Within r2SCAN, O-deficient site (V_O) with added H close to the a-HfO2/a-SiO2 interface (0.8 Å into the amorphous SiO2 from interface 1) (remark: one site in one model; includes a wider rearrangement of the stack; the same calculation in HSE06 missed its lab check) is found to have a Fermi level above the amorphous HfO2 VBM at which charge states +1 and -1 have equal formation energy of 2.86 eV.